MACE-MPA-0 (machine-learned potential) run on C₂HfSi (space group No. 186) (remark: doubtful: it relaxed to a cell whose proportions differ from the given one's by over 8%) finished: shear modulus (VRH average) = 49.77 GPa, VRH-averaged elastic modulus E = 134.8 GPa, elastic stiffness c11 = 250.6 GPa, elastic stiffness c12 = 161.1 GPa, elastic stiffness c13 = 95.87 GPa, elastic stiffness c33 = 207.8 GPa
PET-MAD-S 1.6 (machine-learned potential) run on IPPd₈ (space group No. 81) finished: shear modulus (VRH average) = 32.35 GPa, VRH-averaged elastic modulus E = 89.05 GPa, elastic stiffness c11 = 166.0 GPa, elastic stiffness c12 = 114.1 GPa, elastic stiffness c13 = 100.5 GPa, elastic stiffness c33 = 132.7 GPa
MACE-MPA-0 (machine-learned potential) run on BiCl₆Cs₂Cu (space group No. 123) finished: shear modulus (VRH average) = 9.53 GPa, VRH-averaged elastic modulus E = 24.41 GPa, elastic stiffness c11 = 56.71 GPa, elastic stiffness c12 = 13.02 GPa, elastic stiffness c13 = 14.65 GPa, elastic stiffness c33 = 13.57 GPa
MACE-MPA-0 (machine-learned potential) run on CCr₂HfN₂ (space group No. 156) finished: shear modulus (VRH average) = 31.55 GPa, VRH-averaged elastic modulus E = 89.16 GPa, elastic stiffness c11 = 298.5 GPa, elastic stiffness c12 = 117.0 GPa, elastic stiffness c13 = 101.3 GPa, elastic stiffness c33 = 301.4 GPa
PET-OMAD-S (machine-learned potential) run on Bi2O2Se (space group I4/mmm) finished: shear modulus (VRH average) = 30.53 GPa, VRH-averaged elastic modulus E = 81.70 GPa, elastic stiffness c11 = 181.4 GPa, elastic stiffness c12 = 63.18 GPa, elastic stiffness c13 = 34.91 GPa, elastic stiffness c33 = 139.9 GPa [experiment: Young's modulus = 59.9 GPa]
PET-OMat-S (machine-learned potential) run on AgCo₃Cu₃Ni (space group No. 187) finished: shear modulus (VRH average) = 58.36 GPa, VRH-averaged elastic modulus E = 155.3 GPa, elastic stiffness c11 = 243.5 GPa, elastic stiffness c12 = 121.6 GPa, elastic stiffness c13 = 93.50 GPa, elastic stiffness c33 = 269.1 GPa
MACE-MPA-0 (machine-learned potential) run on AlO₄Ta (space group No. 141) finished: shear modulus (VRH average) = 71.01 GPa, VRH-averaged elastic modulus E = 193.6 GPa, elastic stiffness c11 = 463.5 GPa, elastic stiffness c12 = 115.9 GPa, elastic stiffness c13 = 144.8 GPa, elastic stiffness c33 = 390.2 GPa
EAM (force field) run on TiCu (space group P-6m2) (remark: doubtful: it relaxed to a cell whose proportions differ from the given one's by over 8%) finished: shear modulus (VRH average) = 33.45 GPa, VRH-averaged elastic modulus E = 89.95 GPa, elastic stiffness c11 = 137.1 GPa, elastic stiffness c12 = 93.71 GPa, elastic stiffness c13 = 55.75 GPa, elastic stiffness c33 = 184.5 GPa [experiment: TiCu (amorphous): Young's modulus = 96.7 GPa (293 K)]
PET-OMat-S (machine-learned potential) run on AlO₃Sc (space group No. 221) finished: shear modulus (VRH average) = 126.6 GPa, VRH-averaged elastic modulus E = 315.4 GPa, elastic stiffness c11 = 384.7 GPa, elastic stiffness c12 = 117.6 GPa, elastic stiffness c44 = 122.2 GPa, Poisson's ratio ν_H in the Hill approximation = 0.246 [experiment: AlO3Sc (perovskite, Pnma): shear modulus = 140 GPa (isotropic aggregate)]
r2SCAN meta-GGA run on sphalerite-type CdSe finished: shear modulus (VRH average) = 15.38 GPa, VRH-averaged elastic modulus E = 42.00 GPa, elastic stiffness c11 = 63.44 GPa, elastic stiffness c12 = 46.23 GPa, elastic stiffness c44 = 22.68 GPa [experiment: CdSe (F-43m): Young's modulus = 53 GPa (film, on GaSb (211)B substrate, nanoindentation); CdSe (P63mc): shear modulus = 15.3 GPa]
PET-MAD-S 1.6+D3(BJ) (machine-learned potential) run on SSr (space group No. 225), with the lattice vectors of SrSe finished: shear modulus (VRH average) = 29.25 GPa, VRH-averaged elastic modulus E = 69.04 GPa, elastic stiffness c11 = 75.30 GPa, elastic stiffness c12 = 16.27 GPa, elastic stiffness c44 = 29.08 GPa, Poisson's ratio ν_H in the Hill approximation = 0.180
PET-OMAD-S (machine-learned potential) run on HfMoNa₂O₆ (space group No. 146) finished: shear modulus (VRH average) = 62.34 GPa, VRH-averaged elastic modulus E = 160.0 GPa, elastic stiffness c11 = 225.1 GPa, elastic stiffness c12 = 75.00 GPa, elastic stiffness c13 = 78.73 GPa, elastic stiffness c33 = 195.4 GPa